Simulation summary

Compound; Space group; System; Theory; Remark; Result; experimental value
rutile molybdenum dioxide; -; -; r2SCAN+U; -; "density 6.13 g/cm³; energy above competing phases -94 meV/atom; states at Fermi level 0.10 per eV per atom"; MoO2 (P21/c): density = 6470 kg/m³ (298 K)
Pb3Zr2TiO12; P2/c; -; GLLB-SC; -; calculated excess of the least direct gap over the band gap in GLLB-SC 0.00 eV; -
PaCa2N3; #63; (221) facet; r2SCAN; perhaps lowered by a distortion; surface energy 0.79 J/m²; -
In2Ag3Mn; #6; (10-1) facet; r2SCAN; -; surface energy 0.85 J/m²; -
BaCuScTe3; Cmcm; (130) surface, against: TiO2; band alignment (HSE06, as a correction to r2SCAN+rVV10); about 0.9 eV less on a face of like energy; barrier for electrons from rutile TiO2 by HSE06 at the most stable face 1.68 eV; -
Ta8IrCr7O32; #2; (001) facet, on: cation; r2SCAN+U; -; "adsorption energy of H2O on a metal or metalloid ion -1.58 eV; adsorption energy of NH3 on a metal or metalloid ion -2.45 eV; adsorption energy of H2O on a metal or metalloid ion less that of NH3 0.87 eV"; -
CoHfP; #62; (013) facet, nonmagnetic calculation; r2SCAN; -; surface energy 2.22 J/m²; -
Ge4Se9; #29; -; HSE06+D3; -; calculated band gap 2.22 eV; -
SnAl2BeAs4; #121; -; r2SCAN+rVV10; -; net moment 0.00 μB per atom; -
Ga6InNbSb8; #216; -; HSE06; -; calculated band gap 0.91 eV; -
TcSc3Ba4O12; #65; -; r2SCAN; -; "shear modulus 81 GPa; Young's modulus 200 GPa"; -
Ca2As7I; #198; -; r2SCAN; -; "density 4.66 g/cm³; energy above competing phases 46 meV/atom; cohesive energy 3.19 eV/atom"; -
Zn7Fe24Ti; #8; -; r2SCAN; -; energy of formation 0.00 eV per atom; -
Sr4W3S7; Fm-3m; -; r2SCAN; -; bulk modulus 58 GPa; -
frankdicksonite (barium fluoride); -; (110) facet; r2SCAN+rVV10; -; surface energy 0.56 J/m²; BaF2 (Fm-3m): surface energy = 0.28 J/m² (experimental)
CoNbSi; #216; -; r2SCAN; -; net moment 0.00 μB per atom; -